Computed values

Calculations on AgLi3PCl (space group R3m) with PET-OMat-S (machine-learned potential) yield a formation energy from the elements of -0.77 eV per atom.
Calculations on ReMo2S5Se (space group Cm) with MACE-MPA-0 (machine-learned potential) (remark: doubtful: it includes the strain energy of another functional's geometry) yield a formation energy from the elements of -0.63 eV per atom.
With DFT-LDA, we obtain for an isolated sheet of WSSe (space group P-3m1, #164) (3 layers thick) (remark: doubtful) an EA of 4.16 eV.
With r2SCAN+D3(BJ), we obtain for an isolated sheet of beta-GaS (1L) an E<sub>vac</sub> − E<sub>VBM</sub> of 6.60 eV. Experiment gives GaS (P63/mmc) an ionisation energy of 6.5 eV.
Calculations on TaVNbN3 (space group P3) with DFT (PBE) yield a D(E) averaged from about 0.4 eV below to about 0.4 eV above E<sub>F</sub> of 0.208 states/eV per atom.
Calculations on H<sub>i</sub> (q = 0) in ordered GeS<sub>0.25</sub>Te<sub>0.75</sub> (space group Cm, #8) (32-atom supercell, referenced to the pure elements) with DFT (PBE) yield a formation energy E<sub>f</sub> of 1.00 eV.
With r2SCAN meta-GGA, we obtain for a neutral Ta-on-Ti antisite in Ta2WTiSi4 (space group Pmm2) (32-atom cell, from the pure elements) a formation energy E<sub>f</sub> of 0.48 eV.
Calculations on InBi (space group P4/nmm, #129) with PBE+D4 (remark: doubtful) yield a D(E) averaged from about 0.2 eV below to about 0.2 eV above E<sub>F</sub> of 0.277 states/eV per atom.
Calculations on the (10-10) surface of NiAgCu2 (space group P-3m1) (9.2 Å film) with EAM (force field) yield a specific surface energy of 1.17 J/m2.
Calculations on V<sub>Cl</sub> (q = 0) (next to 2 Br, 4 Cl, 4 Cs and 4 Rb) in Cs<sub>3</sub>Rb<sub>3</sub>Cl<sub>3</sub>IBr<sub>2</sub> (space group Cmm2, #35) (36-atom simulation cell) with RPBE (remark: doubtful: the moment doesn't fit the electron count, so bands are partly filled on this k-mesh) yield a total spin magnetic moment of the cell of 0.833 μ_B and a maximum site-projected spin moment of 0.095 μ_B.
With vdW-DF2, we obtain for a (100) film of VO2 (about 11 Å thick, with S for the outermost O) a workfunction of 5.98 eV.
Calculations on the (11-20) surface of ZnSiSb2 (space group R3m) (8.5 Å film) with r2SCAN+SOC (remark: doubtful: it includes the strain energy of another functional's geometry) yield a specific surface energy of 0.49 J/m2.
With PET-OMat-S (machine-learned potential), we obtain for a Co<sub>2</sub>NiSi<sub>6</sub>(100) slab (space group Immm, #71) (5.7 Å thick layer) a specific surface energy of 1.58 J/m2.
Calculations on Cl<sub>S</sub> in ordered PtS<sub>0.5</sub>Se<sub>1.5</sub> (space group P3m1, #156) (1-in-4 replacement) with DFT-LDA (remark: doubtful: it includes the strain energy of another functional's geometry) yield a substitution energy E<sub>sub</sub> of 0.39 eV.
Calculations on V<sub>Sb</sub> (q = 0) in K<sub>2</sub>SbNbO<sub>6</sub> (space group Pmm2, #25) (40-atom supercell, referenced to the pure elements) with r2SCAN meta-GGA (remark: doubtful: it includes the strain energy of another functional's geometry) yield a formation energy E<sub>f</sub> of 12.91 eV.
Calculations on an ordered W<sub>0.5</sub>Mo<sub>0.5</sub>(010) slab (space group Cmmm, #65) (9.0 Å thick layer) with DFT (PBEsol) yield a D(E) averaged from about 0.2 eV below to about 0.2 eV above E<sub>F</sub> of 0.798 states/eV per atom.
Calculations on Sn<sub>S</sub> (q = 0) in α-SnS (space group Pnma, #62) (S-rich case, periodic cell with 32 atoms) with DFT-LDA (remark: doubtful: it includes the strain energy of another functional's geometry) yield a formation energy E<sub>f</sub> of 3.51 eV.
With MS2, we obtain for V<sub>Sr</sub> (q = 0) in Sr<sub>2</sub>RuNbO<sub>6</sub> (space group I4/m, #87) (30-atom supercell, referenced to the pure elements) (remark: doubtful: it includes the strain energy of another functional's geometry) a formation energy E<sub>f</sub> of 5.12 eV.
Calculations on Sn2Ge2S3Te (space group Pm) with DFT-LDA yield a calculated band gap of 0.36 eV.
With DFT-LDA, we obtain for a sheet of AlN an EA of 2.64 eV.
Calculations on MoSi<sub>4</sub>C<sub>5</sub> (space group R3m, #160) with GFN1-xTB (tight binding) (remark: doubtful: the average over energy may be far from the value at the Fermi level itself, and can even change the other way) yield a D(E) averaged from about 0.4 eV below to about 0.4 eV above E<sub>F</sub> of 0.303 states/eV per atom.
Calculations on Ti<sub>Nb</sub> in LuNbSe<sub>4</sub> (space group P-6m2, #187) (-1% (0001) epitaxial strain, dopant fraction 1/4) with PBE+D3(BJ) (remark: doubtful) yield a total spin magnetic moment of the cell of 0.195 μ_B.
Calculations on AuAg (space group P-6m2, #187) with DFT (PBE) yield a formation energy from the elements of -0.04 eV per atom. Experiment gives Ag0.5Au0.5 (alloy, Fm-3m) a formation enthalpy of -0.95 kcal/mol, or -0.0412 eV/atom (solid solution).
Calculations on ordered GaTe<sub>0.5</sub>S<sub>0.5</sub> (space group R3m, #160) with SCAN yield an electron band mass of 0.20 m₀.